Q: What does DFT (PBE) give for the V_P^0 defect in NbPS in No. 71 (cell size N_atoms = 30)?
A: The density of electronic states g(E) within roughly 0.4 eV on either side of the Fermi level is 0.502 states/eV per atom.